First-principles data

| compound | theory | remark | result |
|---|---|---|---|
| F diffusion along the Σ3 (111)[1-10] symmetric tilt grain boundary in fcc Rh | RPBE | the same calculation in r2SCAN missed its lab check | activation enthalpy of diffusion in the [1-10] direction, including any defect formation enthalpy 2.17 eV; activation enthalpy of diffusion in the [11-2] direction, including any defect formation enthalpy 2.17 eV; change in diffusion activation energy from bulk to boundary (direction of lowest activation energy) -0.15 eV; Q<sub>gb</sub>,min − Q<sub>bulk</sub> + E<sub>seg</sub> -0.30 eV |
| Nb diffusion along the (10-12)[1-210] symmetric tilt grain boundary in hcp Ru | GGA-PBEsol | the same calculation in r2SCAN missed its lab check | activation enthalpy of diffusion in the [1-210] direction, including any defect formation enthalpy 4.14 eV; activation enthalpy of diffusion in the [10-1-1] direction, including any defect formation enthalpy 4.73 eV; change in diffusion activation energy from bulk to boundary (direction of lowest activation energy) -1.20 eV; Q<sub>gb</sub>,min − Q<sub>bulk</sub> + E<sub>seg</sub> -1.82 eV |
| F diffusion along the Σ11 (332)[1-10] symmetric tilt grain boundary in bcc Mo | GGA-PBEsol | the same calculation in r2SCAN missed its lab check | activation enthalpy of diffusion in the [1-10] direction, including any defect formation enthalpy 2.10 eV; activation enthalpy of diffusion in the [11-3] direction, including any defect formation enthalpy 0.99 eV; change in diffusion activation energy from bulk to boundary (direction of lowest activation energy) 0.34 eV; Q<sub>gb</sub>,min − Q<sub>bulk</sub> + E<sub>seg</sub> -1.95 eV |